First-principles data

Calculations on Ni replacing Hf in m-hafnia (defect charge -2, spin magnetic moment 2 μ$_B$) with GGA-PBEsol yield an on-site force constant of Ni along the softest direction of 7.3 eV/Å², a Ni self-force constant in the principal direction of intermediate stiffness of 7.9 eV/Å² and a largest eigenvalue of the on-site force-constant matrix of Ni of 12.8 eV/Å².